First-principles data

trigonal CsKPuF6 [P-31c] | r²SCAN shifted to the HSE06 gap | direct optical absorption onset E_onset at 1 μm⁻¹ 6.96 eV | calculated absorption threshold measured from the band-gap energy 2.96 eV | direct optical absorption onset E_onset at 10 μm⁻¹ 7.69 eV | α_direct at λ = 589 nm 0.00 per μm | maximum theoretical PV efficiency for a 0.5-micrometer-thick absorber (direct absorption only) 0.0 %
YTiTaO6 [P-31c] | r²SCAN shifted to the HSE06 gap | direct optical absorption onset E_onset at 1 μm⁻¹ 5.22 eV | calculated absorption threshold measured from the band-gap energy 0.13 eV | direct optical absorption onset E_onset at 10 μm⁻¹ 5.33 eV | α_direct at λ = 589 nm 0.00 per μm | maximum theoretical PV efficiency for a 0.5-micrometer-thick absorber (direct absorption only) 0.0 %
monoclinic Li2Ca3PuO6 [C2/m] | r²SCAN shifted to the HSE06 gap | direct optical absorption onset E_onset at 1 μm⁻¹ 3.65 eV | calculated absorption threshold measured from the band-gap energy 0.00 eV | direct optical absorption onset E_onset at 10 μm⁻¹ 5.77 eV | α_direct at λ = 589 nm 0.00 per μm | maximum theoretical PV efficiency for a 0.5-micrometer-thick absorber (direct absorption only) 0.4 %
SrH4P2O6 [P-1] | r²SCAN+rVV10 shifted to the HSE06 gap | direct optical absorption onset E_onset at 1 μm⁻¹ 8.52 eV | calculated absorption threshold measured from the band-gap energy 0.10 eV | direct optical absorption onset E_onset at 10 μm⁻¹ 8.69 eV | α_direct at λ = 589 nm 0.00 per μm | maximum theoretical PV efficiency for a 0.5-micrometer-thick absorber (direct absorption only) 0.0 %
CsIn2PuCl6 [P1] | r²SCAN+rVV10 shifted to the HSE06 gap | direct optical absorption onset E_onset at 1 μm⁻¹ 3.96 eV | calculated absorption threshold measured from the band-gap energy 0.81 eV | direct optical absorption onset E_onset at 10 μm⁻¹ 5.69 eV | α_direct at λ = 589 nm 0.00 per μm | maximum theoretical PV efficiency for a 0.5-micrometer-thick absorber (direct absorption only) 0.5 %
LaCeO2S [P3m1] | r²SCAN shifted to the HSE06 gap | direct optical absorption onset E_onset at 1 μm⁻¹ 2.75 eV | calculated absorption threshold measured from the band-gap energy 0.07 eV | direct optical absorption onset E_onset at 10 μm⁻¹ 2.84 eV | α_direct at λ = 589 nm 0.00 per μm | maximum theoretical PV efficiency for a 0.5-micrometer-thick absorber (direct absorption only) 7.0 %
zircon-type scandium phosphate | r²SCAN shifted to the HSE06 gap | direct optical absorption onset E_onset at 1 μm⁻¹ 7.01 eV | calculated absorption threshold measured from the band-gap energy 0.31 eV | direct optical absorption onset E_onset at 10 μm⁻¹ 7.08 eV | α_direct at λ = 589 nm 0.00 per μm | maximum theoretical PV efficiency for a 0.5-micrometer-thick absorber (direct absorption only) 0.0 %
tetragonal bismuth titanate (Bi4Ti3O12) [I4/mmm] | r²SCAN shifted to the HSE06 gap | direct optical absorption onset E_onset at 1 μm⁻¹ 4.03 eV | calculated absorption threshold measured from the band-gap energy 1.20 eV | direct optical absorption onset E_onset at 10 μm⁻¹ 4.35 eV | α_direct at λ = 589 nm 0.00 per μm | maximum theoretical PV efficiency for a 0.5-micrometer-thick absorber (direct absorption only) 0.2 %